Be2GeSiAs4 (I-4)
functional: r²SCAN + spin-orbit coupling
remark: The undoped crystal's own electrons and holes change the coefficient by 10 μV/K or more up to 10¹⁸ per cm³ at 900 K, and the second set's often at heavier doping and lower temperature too. Those values hang on the gap, and on giving electrons and holes the same relaxation time. r2SCAN usually makes a gap too narrow. HSE06 gives these bands a gap of 1.15 eV
undoped carriers of each sign (600 K): 1.2e+16 per cm³
undoped carriers of each sign (900 K): 3.3e+17 per cm³

Ga4Sb3As (P-43m)
functional: HSE06 + spin-orbit coupling
undoped carriers of each sign (300 K): 1.9e+16 per cm³
undoped carriers of each sign (600 K): 7.4e+17 per cm³
undoped carriers of each sign (900 K): 3.3e+18 per cm³

SrCd2Sb2 (P-3m1)
functional: HSE06 + spin-orbit coupling
undoped carriers of each sign (300 K): 1.7e+15 per cm³
undoped carriers of each sign (600 K): 3e+17 per cm³
undoped carriers of each sign (900 K): 2.3e+18 per cm³

gold iridium selenide AuIrSe2 (R-3m)
functional: HSE06 + spin-orbit coupling
undoped carriers of each sign (900 K): 3.9e+16 per cm³

orthorhombic tin(II) selenide (Pnma)
functional: r²SCAN + spin-orbit coupling
remark: The undoped crystal's own electrons and holes change the coefficient by 10 μV/K or more up to 10¹⁸ per cm³ at 900 K, and the second set's often at heavier doping and lower temperature too. Those values hang on the gap, and on giving electrons and holes the same relaxation time. r2SCAN usually makes a gap too narrow. HSE06 gives these bands a gap of 1.01 eV
undoped carriers of each sign (600 K): 1.1e+16 per cm³
undoped carriers of each sign (900 K): 4.1e+17 per cm³

copper tin oxide Cu2SnO3 (Imm2)
functional: r²SCAN + spin-orbit coupling
remark: The undoped crystal's own electrons and holes change the coefficient by 10 μV/K or more up to 10²¹ per cm³ at 300 K, up to 10²¹ at 600 K and up to 10²¹ at 900 K, and the second set's often at heavier doping and lower temperature too. Those values, of which some even have their sign reversed, hang on the overlap, and on giving electrons and holes the same relaxation time. r2SCAN can close a real gap. HSE06 gives these bands no gap
undoped carriers of each sign (300 K): 3.6e+20 per cm³
undoped carriers of each sign (600 K): 5.5e+20 per cm³
undoped carriers of each sign (900 K): 8e+20 per cm³

CuGa2AsS2 (I-4m2)
functional: HSE06 + spin-orbit coupling
undoped carriers of each sign (600 K): 3.1e+14 per cm³
undoped carriers of each sign (900 K): 2.8e+16 per cm³

Ni3Ti-type HfPd3
functional: r²SCAN + spin-orbit coupling
remark: The undoped crystal's own electrons and holes change the coefficient by 10 μV/K or more up to 10²¹ per cm³ at 300 K, up to 10²¹ at 600 K and up to 10²¹ at 900 K, and the second set's often at heavier doping and lower temperature too. Those values hang on the overlap, and on giving electrons and holes the same relaxation time. HSE06 gives these bands no gap
undoped carriers of each sign (300 K): 1.3e+21 per cm³
undoped carriers of each sign (600 K): 1.3e+21 per cm³
undoped carriers of each sign (900 K): 1.4e+21 per cm³

Ag2GeSe2S (Cmc2_1)
functional: HSE06 + spin-orbit coupling
undoped carriers of each sign (600 K): 8.3e+14 per cm³
undoped carriers of each sign (900 K): 5.1e+16 per cm³

SiTe (Cm)
functional: r²SCAN + spin-orbit coupling
remark: The undoped crystal's own electrons and holes change the coefficient by 10 μV/K or more up to 10¹⁸ per cm³ at 600 K and up to 10¹⁹ at 900 K, and the second set's often at heavier doping and lower temperature too. Those values, of which some even have their sign reversed, hang on the gap, and on giving electrons and holes the same relaxation time. r2SCAN usually makes a gap too narrow. HSE06 gives these bands a gap of 0.92 eV
undoped carriers of each sign (300 K): 2e+14 per cm³
undoped carriers of each sign (600 K): 2.7e+17 per cm³
undoped carriers of each sign (900 K): 4.2e+18 per cm³

BaAuAs (P63/mmc)
functional: r²SCAN + spin-orbit coupling
remark: The undoped crystal's own electrons and holes change the coefficient by 10 μV/K or more up to 10²⁰ per cm³ at 300 K, up to 10²⁰ at 600 K and up to 10²⁰ at 900 K, and the second set's often at heavier doping and lower temperature too. Those values, of which some even have their sign reversed, hang on the overlap, and on giving electrons and holes the same relaxation time. r2SCAN can close a real gap
undoped carriers of each sign (300 K): 3.3e+19 per cm³
undoped carriers of each sign (600 K): 5.3e+19 per cm³
undoped carriers of each sign (900 K): 8.6e+19 per cm³

RuAsTe (P2_1/c)
functional: r²SCAN + spin-orbit coupling
remark: The undoped crystal's own electrons and holes change the coefficient by 10 μV/K or more up to 10¹⁹ per cm³ at 900 K, and the second set's often at heavier doping and lower temperature too. Those values hang on the gap, and on giving electrons and holes the same relaxation time. r2SCAN usually makes a gap too narrow. HSE06 gives these bands a gap of 1.60 eV
undoped carriers of each sign (600 K): 6.6e+15 per cm³
undoped carriers of each sign (900 K): 5.4e+17 per cm³